First-principles data

Si replacing Al at the coincidence interface of Al₃Sc(111) with O-terminated α-quartz SiO₂(0001) (lowest-energy site, one solute atom per 0.87 nm², 3:4 surface unit cell match, twist angle 30°, SiO₂ strain 1.7% and 1.7%) was studied in DFT (r2SCAN) (remark: an idealized interface, with no sites tried inside the SiO2; the partner has distorted; a lower structure may exist), where its shortest Si-Al distance from the solute equals 2.41 Å, its shortest Si-Sc distance from the solute equals 2.56 Å, its shortest Si-O distance from the solute equals 3.08 Å, its Bader charge of the Si solute equals -2.38 e and its Voronoi volume of the Si solute equals 17.3 Å³.